ScNbMnFe [P42/mmc] by PBEsol+DMFT => largest lasting moment of a d shell in the paramagnet 0.652 μB, largest instantaneous moment of a d shell 1.971 μB, mass enhancement of the quasiparticles 1.531
NbCo4Ti5 [P4/mmm], at 6 GPa by PBEsol+DMFT => largest lasting moment of a d shell in the paramagnet 0.458 μB, largest instantaneous moment of a d shell 1.755 μB, mass enhancement of the quasiparticles 1.536
HfV2CrN4 [Cmmm], on the lattice of TiV2CrN4 by PBEsol+DMFT => largest lasting moment of a d shell in the paramagnet 1.704 μB, largest instantaneous moment of a d shell 2.365 μB
1T-Nb2CS2 [P-3m1], +1.5% shear strain between [1-100] and [0001] by PBEsol+DMFT => largest lasting moment of a d shell in the paramagnet 0.058 μB, largest instantaneous moment of a d shell 1.661 μB, mass enhancement of the quasiparticles 1.046
CoAsS (cobalt sulfarsenide) [P21/c] by PBEsol+DMFT => largest lasting moment of a d shell in the paramagnet 0.000 μB, largest instantaneous moment of a d shell 1.320 μB
Fe2Co5Ni [I4/mmm] by PBEsol+DMFT => largest lasting moment of a d shell in the paramagnet 1.910 μB, largest instantaneous moment of a d shell 2.418 μB
CrRh2Te4 [C2/m], -3% biaxial strain in the (100) plane by PBEsol+DMFT => largest lasting moment of a d shell in the paramagnet 3.184 μB, largest instantaneous moment of a d shell 3.452 μB
Mn4FeIr3 [I4/mmm] by PBEsol+DMFT => largest lasting moment of a d shell in the paramagnet 3.234 μB, largest instantaneous moment of a d shell 3.474 μB
Nb2TaSiGe5 [C2], +2.4% biaxial strain in the (001) plane by PBEsol+DMFT => largest lasting moment of a d shell in the paramagnet 0.098 μB, largest instantaneous moment of a d shell 1.728 μB, mass enhancement of the quasiparticles 1.051
BaCu3O4 [Pm-3n] by PBEsol+DMFT => largest lasting moment of a d shell in the paramagnet 0.845 μB, largest instantaneous moment of a d shell 0.942 μB
Zr6RuTeSe [P-6] by PBEsol+DMFT => largest lasting moment of a d shell in the paramagnet 0.074 μB, largest instantaneous moment of a d shell 1.517 μB, mass enhancement of the quasiparticles 1.012
Ti3Se5Te [R3] by PBEsol+DMFT => largest lasting moment of a d shell in the paramagnet 0.053 μB, largest instantaneous moment of a d shell 1.486 μB, mass enhancement of the quasiparticles 1.113
MgVO3 [Cmcm], +1.6% biaxial strain in the (100) plane by PBEsol+DMFT => largest lasting moment of a d shell in the paramagnet 1.016 μB, largest instantaneous moment of a d shell 1.586 μB
MgTi2O4 [Cmcm], -1.5% biaxial strain in the (001) plane by PBEsol+DMFT => largest lasting moment of a d shell in the paramagnet 0.195 μB, largest instantaneous moment of a d shell 1.345 μB, mass enhancement of the quasiparticles 1.395
Ca2NiO3F [P4/nmm] by PBEsol+DMFT => largest lasting moment of a d shell in the paramagnet 0.924 μB, largest instantaneous moment of a d shell 1.391 μB, mass enhancement of the quasiparticles 3.377
Nb2IrGa3 [R-3m] by PBEsol+DMFT => largest lasting moment of a d shell in the paramagnet 0.131 μB, largest instantaneous moment of a d shell 1.744 μB, mass enhancement of the quasiparticles 1.091
Hf3FeIr2 [P4/mmm] by PBEsol+DMFT => largest lasting moment of a d shell in the paramagnet 0.811 μB, largest instantaneous moment of a d shell 1.821 μB, mass enhancement of the quasiparticles 1.629
Fe6Mn5Ni [Immm] by PBEsol+DMFT => largest lasting moment of a d shell in the paramagnet 1.051 μB, largest instantaneous moment of a d shell 2.306 μB, mass enhancement of the quasiparticles 2.012
MoMn2Al5 [I4/mmm], -1.5% uniaxial strain along [100] by PBEsol+DMFT => largest lasting moment of a d shell in the paramagnet 2.281 μB, largest instantaneous moment of a d shell 2.780 μB
NaBaCoH6 [F-43m], +2.25% shear strain between [110] and [001] by PBEsol+DMFT => largest lasting moment of a d shell in the paramagnet 0.000 μB, largest instantaneous moment of a d shell 1.187 μB
LuTi2Ir2 [I4/mmm] by PBEsol+DMFT => largest lasting moment of a d shell in the paramagnet 0.104 μB, largest instantaneous moment of a d shell 1.581 μB, mass enhancement of the quasiparticles 1.087
Ba3NiO4 [R-3c], -0.5% biaxial strain in the (0001) plane by PBEsol+DMFT => largest lasting moment of a d shell in the paramagnet 1.876 μB, largest instantaneous moment of a d shell 1.922 μB
VPt [Pm-3m] by PBEsol+DMFT => largest lasting moment of a d shell in the paramagnet 1.699 μB, largest instantaneous moment of a d shell 2.435 μB, mass enhancement of the quasiparticles 2.603
Co5Pd2 [C2/m] by PBEsol+DMFT => largest lasting moment of a d shell in the paramagnet 1.256 μB, largest instantaneous moment of a d shell 1.764 μB, mass enhancement of the quasiparticles 3.409